At the PBE level, orthorhombic Ni₃AgCu₂Ge₂ (Pmm2) shows a DOS near E_F (about ±0.2 eV) of 0.661 states/eV per atom.
According to WC, tetragonal SrRuO₂S (P4/mmm) (remark: doubtful) has a net spin moment of 0.12 μB/atom.
At the PBE level, rhombohedral GeSi₅C₅Sn (R3) shows a c13 of 38.65 GPa, a c33 of 386.0 GPa, a c44 of 99.92 GPa, a ν_H of 0.185, an empirical Vickers hardness estimate of 19.04 GPa and a polycrystalline longitudinal sound velocity of 8.806 km s⁻¹.
According to r²SCAN, orthorhombic Pb₂SnSeTe₂ (Imm2) (+0.8% biaxial strain in the (010) plane) has a longest Sn–X distance (X = first-shell neighbor) of 3.228 angstrom and an ε_zz (z normal to the (010) plane) of -0.093 %.